Simulation summary

compound	symmetry	functional	remark	result	experiment
MgGaAlO$_{4}$	P4$_{1}$22	r2SCAN meta-GGA	-	ε$_{∞}$ 3.17; ionic part of the relative permittivity 5.61; refractive index (RI) 1.78; optical anisotropy Δn 0.000; sub-bandgap reflectance 0.079; electronic polarizability α$_{e}$ 6.95 Å³ per formula unit	-
lizardite-1T (Mg$_{3}$Si$_{2}$O$_{5}$(OH)$_{4}$)	-	HSE06 hybrid DFT	-	ε$_{∞}$ 2.40; refractive index (RI) 1.55; optical anisotropy Δn 0.007; sub-bandgap reflectance 0.047; electronic polarizability α$_{e}$ 13.4 Å³ per formula unit	size of the birefringence 0.008 (lizardite, at 589 nm); Mg3Si2O5(OH)4 (serpentine): refractive index 1.555 (at 589 nm, aggregate mean)
ZnTa$_{2}$O$_{6}$	Imm2	r2SCAN meta-GGA	-	ε$_{∞}$ 5.10; ionic part of the relative permittivity 82.2; refractive index (RI) 2.26; optical anisotropy Δn 0.142; sub-bandgap reflectance 0.149; electronic polarizability α$_{e}$ 14.9 Å³ per formula unit	-
Ba$_{2}$Cu$_{2}$TeSF$_{2}$	P4mm	r2SCAN meta-GGA	has imaginary modes	ε$_{∞}$ 5.59; refractive index (RI) 2.36; optical anisotropy Δn 0.403; sub-bandgap reflectance 0.164; electronic polarizability α$_{e}$ 24.3 Å³ per formula unit; maximum polar LO phonon wavenumber 352 cm-1	-
K$_{2}$NaAlAs$_{2}$	Ibam	HSE06 hybrid DFT	-	ε$_{∞}$ 5.68; refractive index (RI) 2.38; optical anisotropy Δn 0.297; sub-bandgap reflectance 0.167; electronic polarizability α$_{e}$ 23.2 Å³ per formula unit	-
α-CoI$_{2}$	P$\bar{3}$m1	HSE06 hybrid DFT	-	ε$_{∞}$ 5.08; refractive index (RI) 2.25; optical anisotropy Δn 0.250; sub-bandgap reflectance 0.148; electronic polarizability α$_{e}$ 12.9 Å³ per formula unit	-
AgMnPdO4	Imma	HSE06 hybrid DFT	-	ε$_{∞}$ 7.50; refractive index (RI) 2.74; optical anisotropy Δn 0.410; sub-bandgap reflectance 0.216; electronic polarizability α$_{e}$ 13.9 Å³ per formula unit	-
In(SeO$_{4}$)F	C2/m	HSE06 hybrid DFT	-	ε$_{∞}$ 2.66; refractive index (RI) 1.63; optical anisotropy Δn 0.059; sub-bandgap reflectance 0.058; electronic polarizability α$_{e}$ 8.95 Å³ per formula unit	-
ZnMnWO$_{6}$	P4$_{2}$nm	r2SCAN+U and HSE06	-	ε$_{∞}$ 6.43; ionic part of the relative permittivity 20.6; refractive index (RI) 2.54; optical anisotropy Δn 0.100; sub-bandgap reflectance 0.189; electronic polarizability α$_{e}$ 14.4 Å³ per formula unit	-
Ca3CoIrO6	C2/c	r2SCAN+U and HSE06	-	ε$_{∞}$ 4.58; ionic part of the relative permittivity 9.72; refractive index (RI) 2.14; optical anisotropy Δn 0.311; sub-bandgap reflectance 0.132; electronic polarizability α$_{e}$ 17.2 Å³ per formula unit	-
Y2MgVO6	P21/c	HSE06 hybrid DFT	-	ε$_{∞}$ 4.35; refractive index (RI) 2.09; optical anisotropy Δn 0.031; sub-bandgap reflectance 0.124; electronic polarizability α$_{e}$ 14.0 Å³ per formula unit	-
Li$_{2}$Ba$_{3}$V$_{2}$O$_{7}$Cl$_{4}$	C2/m	r2SCAN meta-GGA	-	ε$_{∞}$ 3.21; ionic part of the relative permittivity 9.01; refractive index (RI) 1.79; optical anisotropy Δn 0.036; sub-bandgap reflectance 0.080; electronic polarizability α$_{e}$ 33.9 Å³ per formula unit	-
Mn$_{2}$CrSbO$_{6}$	P2$_{1}$/c	r2SCAN+U and HSE06	-	ε$_{∞}$ 4.46; ionic part of the relative permittivity 19.8; refractive index (RI) 2.11; optical anisotropy Δn 0.006; sub-bandgap reflectance 0.128; electronic polarizability α$_{e}$ 13.6 Å³ per formula unit	-
C3H9F6N3O2V2	P2221	r2SCAN+U+rVV10 and HSE06	has imaginary modes	ε$_{∞}$ 2.36; refractive index (RI) 1.54; optical anisotropy Δn 0.067; sub-bandgap reflectance 0.045; electronic polarizability α$_{e}$ 18.3 Å³ per formula unit; maximum polar LO phonon wavenumber 3393 cm-1	-
jokokuite (MnSO$_{4}$·5H$_{2}$O)	-	HSE06 hybrid DFT	-	ε$_{∞}$ 2.30; refractive index (RI) 1.52; optical anisotropy Δn 0.020; sub-bandgap reflectance 0.042; electronic polarizability α$_{e}$ 13.1 Å³ per formula unit	refractive index 1.495 (at 589 nm)
AuBS2	C2/c	r2SCAN and r2SCAN+rVV10	-	ε$_{∞}$ 5.73; ionic part of the relative permittivity 0.50; refractive index (RI) 2.39; optical anisotropy Δn 0.605; sub-bandgap reflectance 0.169; electronic polarizability α$_{e}$ 12.1 Å³ per formula unit	-